Simulation summary

Within r2SCAN, Li1 Na2 Pd3 [R-3m, rhombohedral] is found to have a formation energy per atom of -0.25 eV/atom. Ca2Pd4Zn3Al3 [P6/mmm] was studied in r²SCAN+rVV10, where its average volume per atom equals 17.4 Å³ per atom. Within r2SCAN, Al2 Mg2 Rh3 [I4/mmm, tetragonal] is found to have a room-temperature resistivity of 3.2 uOhm cm. Within r2SCAN, Sb1 Se1 Y1 [P4/nmm, tetragonal] is found to have an average volume per atom of 25.4 Å³ per atom. Within r2SCAN, B5 C1 Rb1 [Pm, monoclinic] (gap: G0W0, wavelength: 1550, thickness: 500) is found to have a calculated Kane energy at the minimum direct band gap of 0.00 eV. Within r2SCAN, B6 Mo2 Th1 [Immm, orthorhombic] is found to have a ρ of 8.49 g/cc, a signed distance to the hull of all other phases (positive above) of 38 meV per atom, an E_coh of 6.57 eV/atom and a DOS at the Fermi level of 0.15 per eV per atom. CsNdO2 [P63/mmc] was studied in derived from HSE06 and from r²SCAN's bands with HSE06's correction to the gap (with spin-orbit coupling) (remark: 4f levels left out), where its calculated fundamental gap including spin–orbit effects equals 4.17 eV. Zn1 Zr3 [P4/mmm, tetragonal] was studied in anisotropic Eliashberg theory in PBEsol, where its Tc obtained by solving the anisotropic Eliashberg equations equals 4.6 K. Within PBEsol, I1 La2 Ni2 [P6_3/mmc, hexagonal] is found to have a ρ of 6.97 g/cc and a DOS at the Fermi level of 0.87 per eV per atom. Ga5 O12 Sc3 [Ia-3d, cubic] was studied in HSE06, where its calculated minimum direct band gap equals 5.45 eV. Rb2Ni3Se4 [Fmmm] was studied in r²SCAN+rVV10, where its ρ equals 5.10 g/cc, its signed distance to the hull of all other phases (positive above) equals -47 meV per atom and its E_coh equals 3.77 eV/atom. Within r²SCAN+rVV10, Cs2Te5 [C2/m] is found to have an inverse effective permittivity 1/ε(∞) − 1/ε(0) for cooling by polar phonon emission of 0.0428.